1. rutile TiO2 (P42/mnm): PBEsol+U (remark: doubtful: it includes the strain energy of another functional's geometry) total-energy difference E − E_P3121 -151.5 meV atom⁻¹
2. cubic Te (Pm-3m): LDA (remark: doubtful) total-energy difference E − E_P3121 11.75 meV atom⁻¹
3. cubic beryllium fluoride BeF2 (Fm-3m): r2SCAN total-energy difference E − E_P3121 886.3 meV atom⁻¹
4. low quartz (SiO2): rSCAN total-energy difference E − E_P3121 0.00 meV atom⁻¹
5. tetragonal GaPO4 (I-4): LDA (remark: doubtful: it includes the strain energy of another functional's geometry) total-energy difference E − E_P3121 10.15 meV atom⁻¹
6. cubic Se (Pm-3m): r2SCAN+D3(BJ) (remark: doubtful: it includes the strain energy of another functional's geometry) total-energy difference E − E_P3121 191.4 meV atom⁻¹